Simulation summary

Q: What does r²SCAN with HSE06 band edges give for a nitrogen dopant on a sulfur site (N_S) in CuAu-ordered copper aluminum disulfide (remark: further charges may be stable)?
A: The number of unpaired electrons per defect of charge 0 is 1 and the number of unpaired electrons per defect of charge -1 is 0.00.

Q: What does r²SCAN with HSE06 band edges give for a gallium dopant on an yttrium site (Ga_Y) in C-type yttrium oxide (crystallographic site 8a located at 0, 0, 0)?
A: The number of unpaired electrons per defect of charge +3 is 1, the number of unpaired electrons per defect of charge +2 is 0.00, the number of unpaired electrons per defect of charge +1 is 1, the number of unpaired electrons per defect of charge 0 is 0.00 and the number of unpaired electrons per defect of charge -2 is 0.00.

Task: estimate the r²SCAN with HSE06 band edges result for a magnesium dopant on a lutetium site (Mg_Lu) in Na2LuMoO4(PO4) (Ibca) (remark: further charges may be stable).
Answer: number of unpaired electrons per defect of charge 0 1 and number of unpaired electrons per defect of charge -1 0.00

Q: What does r²SCAN with HSE06 band edges give for oxygen on the fluorine site (O_F) in topaz-type Al2GeO4F2 (remark: further charges may be stable)?
A: The number of unpaired electrons per defect of charge 0 is 1 and the number of unpaired electrons per defect of charge -1 is 0.00.

Q: What does r²SCAN with HSE06 band edges give for a lithium dopant on a zinc site (Li_Zn) in BaLa2ZnS5 (I4/mcm)?
A: The number of unpaired electrons per defect of charge +1 is 0.00, the number of unpaired electrons per defect of charge 0 is 1 and the number of unpaired electrons per defect of charge -1 is 0.00.

Q: What does r²SCAN with HSE06 band edges give for interstitial H in delafossite CuGaO2 (R-3m)?
A: The number of unpaired electrons per defect of charge +1 is 0.00, the number of unpaired electrons per defect of charge 0 is 1 and the number of unpaired electrons per defect of charge -1 is 0.00.

Task: estimate the r²SCAN+rVV10 with HSE06 band edges result for C vacancy in C7H10N2 (P21/c) (site 4e at 0.24 0.66 0.52) (remark: further charges may be stable; From another starting structure this defect rearranged the whole cell, so a lower form exists, its energies are upper limits, and its levels may be wrong).
Answer: number of unpaired electrons per defect of charge +1 1 and number of unpaired electrons per defect of charge 0 0.00

Q: What does r²SCAN with HSE06 band edges give for a nitrogen dopant on a selenium site (N_Se) in Mg2SiSe4 (Pnma) (4c lattice site at (0.07, 0.25, 0.74) in reduced coordinates) (remark: further charges may be stable)?
A: The number of unpaired electrons per defect of charge 0 is 1 and the number of unpaired electrons per defect of charge -1 is 0.00.

Task: estimate the r²SCAN+rVV10 with HSE06 band edges result for a missing indium atom (v_In) in ordered In0.5Al0.5As (R3m) (remark: further charges may be stable).
Answer: number of unpaired electrons per defect of charge +3 0.00, number of unpaired electrons per defect of charge +1 0.00, number of unpaired electrons per defect of charge -2 1 and number of unpaired electrons per defect of charge -3 0.00

Task: estimate the r²SCAN with HSE06 band edges result for an antimony dopant on a germanium site (Sb_Ge) in CdZnGe2P4 (I-4) (2d site at (0, 0.5, 0.75)).
Answer: number of unpaired electrons per defect of charge +1 0.00, number of unpaired electrons per defect of charge 0 1 and number of unpaired electrons per defect of charge -1 0.00

Task: estimate the r²SCAN with HSE06 band edges result for S on P's site in MnP4 (Cc) (site 4a at 0.2 0.25 0.44) (remark: further charges may be stable).
Answer: number of unpaired electrons per defect of charge +1 0.00 and number of unpaired electrons per defect of charge 0 1

Task: estimate the r²SCAN with HSE06 band edges result for Li on Rb's site in Rb2Li2SiO4 (P-1) (site 2i at 0.29 0.73 0.02).
Answer: number of unpaired electrons per defect of charge +1 1, number of unpaired electrons per defect of charge 0 0.00 and number of unpaired electrons per defect of charge -1 1

Q: What does r²SCAN+rVV10 with HSE06 band edges give for a sulfur dopant on a nitrogen site (S_N) in C9H5N3 (P21/c) (at (0.38, 0.67, 0.72) on a 4e lattice site)?
A: The number of unpaired electrons per defect of charge +1 is 0.00, the number of unpaired electrons per defect of charge 0 is 1 and the number of unpaired electrons per defect of charge -1 is 0.00.

Task: estimate the r²SCAN+rVV10 with HSE06 band edges result for a chromium dopant on an arsenic site (Cr_As) in α-arsenic telluride (4i position, fractional coordinates 0.29, 0, 0.86) (remark: further charges may be stable).
Answer: number of unpaired electrons per defect of charge 0 3

Q: What does r²SCAN with HSE06 band edges give for interstitial magnesium (Mg_i) in forsterite (magnesium orthosilicate) (remark: further charges may be stable)?
A: The number of unpaired electrons per defect of charge +2 is 0.00, the number of unpaired electrons per defect of charge +1 is 1 and the number of unpaired electrons per defect of charge 0 is 0.00.

Task: estimate the r²SCAN with HSE06 band edges result for F on O's site in CaCrO4 (I41/amd).
Answer: number of unpaired electrons per defect of charge +1 0.00 and number of unpaired electrons per defect of charge 0 1